First-principles data

1. Pt8Ag [I4/mmm], (100) surface, 10.1 Å film: r²SCAN average nearest-neighbor distance 2.675 Å, distance between the top and bottom atomic planes of the slab 8.487 Å, separation of the closest pair of atoms 2.660 Å
2. As1 Au1 Sr1 [P-6m2], (11-20) surface plane, 6.7 Å film: GGA-PBEsol electronic density of states near the Fermi level (within about 0.2 eV) 0.221 states/eV per atom